formula  symmetry  system  method  result
B19 MoIr  -  biaxially strained by +2% in the (001) plane, cell otherwise fixed  DFT (PBEsol)  ⟨d_NN⟩ 2.748 angstrom; shortest Ir–X distance (X in the first shell) 2.748 angstrom; longest Ir–neighbour distance in the first coordination sphere 2.809 angstrom
CdAg₂SnTe₄  I-42m, no. 121  constrained to the CuAg₂SnTe₄ lattice  DFT (r2SCAN)  ⟨d_NN⟩ 2.706 angstrom; Cd-site bond length averaged over the 4 nearest neighbours 2.764 angstrom
Rb₂Na₂SeTe  P4mm, no. 99  constrained to the Cs₂Na₂SeTe lattice  hybrid DFT (HSE06)  ⟨d_NN⟩ 3.301 angstrom; Rb-site bond length averaged over the 9 nearest neighbours 3.846 angstrom
SrCd₄  I4/mmm, no. 139  constrained to the SrIn₄ lattice  DFT (r2SCAN)  ⟨d_NN⟩ 3.061 angstrom; average distance from the Cd site to its first coordination shell 2.924 angstrom